PBEsol+SOC run on Ir2CrGaO8 (Immm) (remark: doubtful: it includes the strain energy of another functional's geometry) finished: ΔE_mix vs. Cmmm IrGaO4 and Cmmm IrCrO4 = 43.65 meV per atom